Calculated properties

With DFT (r2SCAN), we obtain for the (010) surface of Sr2InNbO6 in P21/c (8.6 Å film) an electron affinity χ of 3.1 eV. Calculations on a (10-11) slab of Li₂NbF₆ in P-31m (film 12.5 angstroms in thickness) with DFT-PBEsol yield a surface formation energy of 0.3 J m-2. With hybrid DFT (HSE06), we obtain for a (11-20) slab of TiCrAlC in P-6m2 (film 4.4 angstroms in thickness) a theoretical energy gap of 0.0 eV. Calculations on orthorhombic platinum silicide in Pnma with r2SCAN+SOC yield a DOS near E_F (about ±0.4 eV) of 0.243 states/eV per atom.